According to DFT-LDA, the anatase polymorph of TiO2 with 1 Lu and 1 Ta incorporated substitutionally at Ti sites for every 8 formula units (stress-free P-4 cell, most stable atomic arrangement found, axes from the ideal anatase lattice (a ≤ b), evaluated for a single domain at 0 K with strain clamped) (remark: the same calculation in r2SCAN+rVV10 missed its lab check; functionals disagree on whether it's polar) has a large-signal permittivity along b over ±1 MV/cm of 86.9, a field-induced polarization along b at 1 MV/cm of 7.61 μC cm⁻² and a stored energy density at 1 MV/cm along the b axis of 2.97 J/cm³.
At the DFT (PBEsol) level, Pb-doped anatase TiO2 with 1 Pb substituting for Ti and 1 oxygen vacancy per 12 formula units (most stable of the configurations tested, unstressed P1 structure, axes as in ideal anatase with a ≤ b, single-domain constant-strain values at 0 K) (remark: the same calculation in r2SCAN+rVV10 missed its lab check; the anatase cell is partly reconstructed) shows a large-signal permittivity along b over ±1 MV/cm of 46.5, an induced polarisation along the b axis at 1 MV/cm, in the stiffer sense of 3.92 μC cm⁻², a stored energy density U under an electric field of 1 MV/cm in the less polarizable sense along b of 1.93 J/cm³, a change in polarization on applying 1 MV/cm along the softer of the ±b directions of 4.13 μC cm⁻² and a stored energy density U under an electric field of 1 MV/cm in the more polarizable sense along b of 2.07 J/cm³.
At the DFT (PBEsol) level, a rutile (001) TiO2/ZrO2 SL (single-domain C2/c phase at 0 K, repeating sequence of 2 and 1 cation layers, strain clamped at the stress-free state, undistorted rutile axes with a ≤ b) (remark: the same calculation in r2SCAN+rVV10 missed its lab check; the rutile cell can't hold a distortion that may lower it; undoped rutile TiO2 comes out much too soft) shows an out-of-plane dielectric constant between fields of ±1 MV/cm of 114, an induced polarization P_ind (1 MV/cm, E ⊥ layers) of 9.97 μC cm⁻² and a volumetric energy density on charging to 1 MV cm⁻¹ perpendicular to the layer planes of 5.02 J/cm³.
According to DFT (PBEsol), rutile TiO2 ((001) film at +0.5% biaxial strain, space group I212121, the ideal rutile cell's axes a ≤ b, single domain at 0 K and fixed strain) (remark: the same calculation in r2SCAN+rVV10 missed its lab check; its symmetry isn't settled; undoped rutile TiO2 comes out much too soft) has a secant permittivity along the film normal between ±1 MV/cm of 447, an induced polarization along the film normal at E = 1 MV/cm of 39.49 μC cm⁻² and a dielectric energy storage density under a field of 1 MV/cm perpendicular to the film of 12.39 J/cm³.